First-principles data

trigonal PbMn2Cl6 (space group P-31m) was studied in HSE06, where its volume equals 26.1 Å³/atom.

A neutral vanadium antisite on the Ni site (site 1 of 3) in hexagonal VNi7 (space group P-6m2) (Ni-rich environment, 24 atoms per supercell) was studied in optB86b-vdW (remark: doubtful: it includes the strain energy of another functional's geometry), where its defect formation energy equals -0.49 eV.

the (001) tetragonal V3Cu2 surface (space group I4/mmm) (20.6-Å-thick slab) was studied in GAM, where its work function equals 4.39 eV.

Within MS1, the (11-20) hexagonal HfZrAsP surface (space group P-6m2) (9.2-Å-thick slab) is found to have a density of states within about 0.2 eV of the Fermi level of 0.425 states/eV per atom.

Within AM05, a (100) film of Ti6RuFe (about 11 Å thick ({110} on the underlying tetragonal axes), with Mn for the outermost Fe) is found to have a density of states within about 0.2 eV of the Fermi level of 1.166 states/eV per atom.

Within M11, monoclinic Ga6Al2P4Sb3As (space group Cm) is found to have a calculated band gap of 4.93 eV.

Within LDA, tetragonal Au2CuIn (space group I4/mmm) (remark: doubtful: it includes the strain energy of another functional's geometry) is found to have an energy of formation of -0.08 eV/atom.

Within PET-OMat-S (machine-learned potential), Sc on the Y site in tetragonal YAgCu (space group I4mm) (1 out of 9) is found to have a substitution energy of 0.05 eV.

Within r2SCAN, Ba8GaFe3Se4 (space group Cm) is found to have a volume of 36.8 Å³/atom.

Within HSE06, trigonal HfCoAl (space group P31m) is found to have a density of states within about 0.4 eV of the Fermi level of 0.501 states/eV per atom.

Si on the Ga site (site 3 of 5) in orthorhombic InGa5As4Sb2 (space group Pmm2) (1 out of 10) was studied in r2SCAN+SOC (remark: doubtful: it includes the strain energy of another functional's geometry), where its substitution energy equals 1.52 eV.

the (100) tetragonal HfPdCuSi2 surface (space group I-4m2) (7.5-Å-thick slab) was studied in r2SCAN+D3(BJ)-ATM+SOC, where its density of states within about 0.2 eV of the Fermi level equals 0.352 states/eV per atom.

the (001) monoclinic LiBeN surface (space group P2_1/c) (11.8-Å-thick slab) was studied in PBEsol+D3(BJ) (remark: doubtful: it includes the strain energy of another functional's geometry), where its surface energy equals 3.13 J/m2.

S substituting for P (site 3 of 8) in InGa7P8 (space group R3m) (1 in 24) was studied in r2SCAN+D3(BJ)-ATM+SOC (remark: doubtful: it includes the strain energy of another functional's geometry), where its substitution energy equals 0.71 eV.

Na on the Cs site (10-fold site) in tetragonal Cs3MnI5 (space group I4/mcm) (1 out of 12) was studied in PBEsol, where its net spin moment of the cell equals 20 μB and its largest spin moment on one atom equals 4.316 μB.

Ge substituting for Al in HAlSO5 (space group C2/c) (1 in 4) was studied in PBEsol, where its net spin moment of the cell equals 1 μB and its largest spin moment on one atom equals 0.282 μB.

Within r2SCAN+SOC, orthorhombic NbWS3Te (space group Pmm2) is found to have a density of states within about 0.4 eV of the Fermi level of 0.389 states/eV per atom.

Bi on the Sb site in tetragonal Ni6SiSb (space group P4/mmm) (1 out of 4) was studied in MS0 (remark: doubtful: it includes the strain energy of another functional's geometry), where its substitution energy equals 1.50 eV.

Within PBEsol, rhombohedral Hf2CSb (space group R-3m) is found to have a bulk modulus of 147 GPa.

the (10-10) hexagonal Sc3Ru3Ge2Si surface (space group P-62m) (6.0-Å-thick slab) was studied in HSE06, where its density of states within about 0.2 eV of the Fermi level equals 0.484 states/eV per atom.

S substituting for B in Cr2B (space group I4/mcm) (1 in 8) was studied in r2SCAN, where its substitution energy equals 1.27 eV.

A sheet of ScOBr (space group Pmmn) (1 layer) was studied in HSE06+D3(BJ), where its mean electron mass equals 1.05 m_e.

Within r2SCAN, the (110) surface of Ga2GeSe (space group I-42d) (6.1 Å film) is found to have an electron affinity of 4.62 eV.

A 2D sheet of monoclinic SbSeCl (space group C2/m) (4-layer-thick film) was studied in HISS, where its ionization energy equals 6.56 eV.